First-principles data

crystal  case  method  remark  maximum of the proposed path's energy profile (separately adsorbed products set to zero) [eV]
the reaction Si2H6* → SiH3SiH2* + H* on Si-terminated PtSi(011) (axes b < a < c) precovered with 17.7 Pt per nm²  1.58 nm² cell  r2SCAN+rVV10//rev-vdW-DF2  the same calculation in rev-vdW-DF2 missed its lab check on clean surfaces' barriers; a pose with a barely broken bond is lower; an adsorbed state may be short-lived; no saddle, as the path falls straight to the products; a reactant or product has no intact minimum  1.53
reaction Si3H8* → SiH3SiH2* + SiH3* on Si-terminated MnP-type RhSi(011) (axes b < a < c) precovered with 4.4 CH2CHCH2 per nm²  supercell area of 1.58 nm²  optB88-vdW//rev-vdW-DF2  the same calculation in rev-vdW-DF2 missed its lab check on clean surfaces' barriers; the layer rearranges into a higher form than its reference, and a lower one may exist; no saddle, and the path may rise further  3.64